DFT results

P63/mmc C(0001) on P42/mnm SnO2(100) by r²SCAN+rVV10 with HSE06 band edges (remark: this method failed a lab check: a barrier's change between two metals on one substrate) -> electron barrier -0.27 eV, hole barrier 3.12 eV
film of fcc Rh(111) on tetragonal CsN3(110) by r²SCAN+rVV10 with HSE06 band edges (remark: this method failed a lab check: a barrier's change between two metals on one substrate) -> electron barrier 4.85 eV, hole barrier 0.55 eV
film of a-Y0.8Hf0.2O0.97N0.42 on GaN by r²SCAN with hybrid band edges (remark: a learned potential made the glass; this method failed a lab check: barrier for electrons) -> electron barrier 1.096 eV
1L-SnS2 supported on VTe2 by r²SCAN+rVV10 with HSE06 band edges (remark: this method failed a lab check: a barrier's change between two contacts, against spectra) -> electron barrier 0.258 eV, hole barrier 2.205 eV
film of TiAl2 on CdS(10-10) by r²SCAN with HSE06 band edges (remark: this method failed its lab check) -> electron barrier -0.02 eV, hole barrier 2.18 eV
Pt in place of W at the interface of WSi2(110) on Si(111), 1.95×10¹⁴ per cm² by DFT-HSE06 (remark: another sort of site lies lower; a lone dopant may differ; an idealized interface; the same calculation in r2SCAN failed its lab check) -> electron barrier 0.43 eV, hole barrier 0.73 eV
film of B20 PdGa(111) on trigonal PtS2(0001) by r²SCAN+rVV10 with HSE06 band edges (remark: this method failed a lab check: a barrier's change between two metals on one substrate) -> electron barrier 0.46 eV, hole barrier 0.74 eV
film of Ni3B on c-BN(001) by r²SCAN with HSE06 band edges (remark: this method failed its lab check) -> electron barrier 2.78 eV, hole barrier 3.00 eV